## AlMn4Ti5 in P4/mmm, #123
r2SCAN meta-GGA results
spin wave (SW) bandwidth W_SW: 395 meV

## Zr2NiAs2 in P63/mmc, holes
r²SCAN + spin-orbit coupling results
remark: The undoped crystal's own electrons and holes change the coefficient by 10 μV/K or more up to 10²¹ per cm³ at 300 K, up to 10²¹ at 600 K and up to 10²¹ at 900 K, and the second set's often at heavier doping and lower temperature too. Those values, of which some even have their sign reversed, hang on the overlap, and on giving electrons and holes the same relaxation time. r2SCAN can close a real gap. HSE06 gives these bands no gap
thermopower S with 1e+21 carriers/cm³ at 300 K: -4 μV K⁻¹

## CaOS2V in C2/m, #12
r2SCAN meta-GGA results
magnetization M: 0.1 μB per atom

## Ca2La3N4 in C2/m, #12
r2SCAN meta-GGA results
V/N: 20 Å³/atom

## BaFe2Se4 in I4/m, #87
r²SCAN + spin-orbit coupling results
m_L(Fe) with spins along the c direction: 0.070 Bohr magnetons
Fe orbital moment for magnetization along the a axis: 0.070 Bohr magnetons

## Fe8IrNb3 in P3m1, #156, Mössbauer signal from 193Ir nuclei
r2SCAN meta-GGA results
electric quadrupole splitting at the iridium nucleus: -0.26 mm/s
EFG V_zz (Ir): -1.71 ×10²¹ V/m²
electric field gradient asymmetry η at the iridium nucleus: 0.00

## Sc4Ni2PdAu in R-3m, 197Au Mössbauer spectrum
r2SCAN meta-GGA results
electric quadrupole splitting at the gold nucleus: -0.05 mm/s
EFG V_zz (Au): -0.48 ×10²¹ V/m²
electric field gradient asymmetry η at the gold nucleus: 0.00

## MoNiP2 in P63/mmc, electrons
HSE06 + spin-orbit coupling results
thermopower S with 1e+18 carriers/cm³ at 900 K: -3 μV K⁻¹
thermopower S with 1e+19 carriers/cm³ at 900 K: -3 μV K⁻¹

## Ag2AuCa8 in C2/m, #12
r2SCAN meta-GGA results
EFG V_zz (Au): -7.79 ×10²¹ V/m²
electric field gradient asymmetry η at the gold nucleus: 0.74
Au quadrupolar coupling constant C_Q (absolute value): 103 MHz
highest-frequency Au NQR line: 56.0 MHz

## tetragonal CdGeAs2(101)/tetragonal AgGaSe2(101) junction, lattice match 2
r²SCAN+rVV10 with HSE06 band edges results
remark: this method missed its lab check
VBO (CdGeAs2 − AgGaSe2): 0.48 eV
CBO (CdGeAs2 − AgGaSe2): -0.46 eV

## amorphous Fe65Co17Nb13Zr5
r2SCAN meta-GGA results
remark: a learned potential made the glass; the density missed its lab check
mean coordination by solid-angle shells: 12.505
mean bond length by solid-angle shells: 2.658 Å

## CaIr4Si3 in P4/mmm
r2SCAN meta-GGA results
EFG V_zz (Ir): 7.32 ×10²¹ V/m²
electric field gradient asymmetry η at the iridium nucleus: 0.00

## Ba2Bi2O7 in Imma, interstitial O
r²SCAN with HSE06 band edges results
transition level ε(+/0) measured down from the CBM: 0.41 eV

## AgC2CaO6 in C2/c, #15
r²SCAN shifted to the HSE06 gap results
direct absorption coefficient at 589 nm: 25 per μm

## Mn3FeRh2As3 in Amm2
r²SCAN + spin-orbit coupling results
Fe orbital moment for magnetization along the a axis: 0.050 Bohr magnetons
m_L(Fe) with spins along the c direction: 0.064 Bohr magnetons

## CoHf4Ni in I422, #97
r²SCAN + spin-orbit coupling results
anisotropy constant K: -2.18 MJ/m³
magnetocrystalline anisotropy (MCA): -1.5 meV per magnetic atom

## Ba2CaSr6 in C2/m, #12
r2SCAN meta-GGA results
Fermi-level density of states: 0.32 per eV per atom
bare electronic specific heat coefficient γ: 6.84 mJ/(mol K²)

## C40 NbSi2
r2SCAN meta-GGA results
per-axis rms displacement of Nb atoms from equilibrium at 0 K: 0.030 angstrom
per-axis rms displacement of Si atoms from equilibrium at 0 K: 0.047 angstrom

## alpha-O5V2 in Pmmn, #59
r²SCAN + spin-orbit coupling results
intrinsic Seebeck coefficient at 900 K with DOS scattering: -180 μV K⁻¹

## CoFeSi in P-3m1, #164
r2SCAN meta-GGA results
avg. Bader vol. (Fe): 10.1 Å³
avg. Bader vol. (Co): 10.9 Å³
avg. Bader vol. (Si): 11.0 Å³

## rhombohedral Bi2Te3(0001)/rhombohedral ZnTiO3(0001) junction
r²SCAN+rVV10 with HSE06 band edges results
VBO (Bi2Te3 − ZnTiO3): 1.47 eV
CBO (Bi2Te3 − ZnTiO3): -3.18 eV

## TiVZn in P21/m, #11
r²SCAN + spin-orbit coupling results
anisotropy constant K: 0.012 MJ/m³
magnetocrystalline anisotropy (MCA): 0.0034 meV per magnetic atom

## Ca3HfN6Zr2 in C2/m, #12, substitutional praseodymium impurity at the calcium site, site 2a at 0 0 0, in the growth that favours it most
r²SCAN with HSE06 band edges results
remark: further charges may be stable
ΔH_f (E_F = E_VBM + E_g/2): -0.67 eV

## AgMo(SO4)2 in C2/m
r²SCAN+U results
electron occupation of the 2p subshell per oxygen atom: 4.9
O 2p-band center vs. VBM (occupied states): -4.31 eV